Calculated properties

formula, space group, method, hydrostatic bulk modulus [GPa]
Bi4Ta2O11, "P-1, triclinic", r²SCAN, 79.0
Ti8Nb6Al, "R-3, rhombohedral", r²SCAN, 123
AgCu2O2(SO4)2, "C2/m, monoclinic", r²SCAN, 32.1
Cd2SnGeAs4, "I-4, tetragonal", r2SCAN+rVV10, 60.5
KLaO2, "R-3m, rhombohedral", r²SCAN, 67.7
Sr2FeGeO6, Fm-3m, r2SCAN+U, 137
YAgW2O8, "P2/c, monoclinic", r²SCAN, 93.6
AgScV2O7, C2, r²SCAN, 90.9
La4ScIn3, "I4/mmm, tetragonal", r²SCAN, 34.0
Sc3SiN, Cmcm, r²SCAN, 113
Ba4NiTa10O30, "C2, monoclinic", r2SCAN+U, 164
SrSbTe2F, "P4/nmm, tetragonal", r2SCAN+rVV10, 43.1
SrCaAg2Sb2, "P-3m1, trigonal", r2SCAN+rVV10, 46.5
AgHg3SbO6, "R-3c, rhombohedral", r²SCAN, 51.0
GaP3O9, "P21/c, monoclinic", r²SCAN, 56.0
Na4Zr2Si3O12, R-3c, r²SCAN, 96.3
Au2B2Se3S, C2, r²SCAN, 89.6
Sr10Mg5W2Mo3O30, "C2/m, monoclinic", r²SCAN, 143
Bi3CuO6, "Cmc21, orthorhombic", r²SCAN, 88.3
NbO(AsO4), "Pna21, orthorhombic", r²SCAN, 53.8
pyrochlore Bi2Zr2O7, -, r²SCAN, 166
CePdIn, P-62m, r²SCAN, 77.9
BaLaBi2S6, "P21/c, monoclinic", r2SCAN+rVV10, 53.5
Mg3Ta2O8, "C2/c, monoclinic", r²SCAN, 106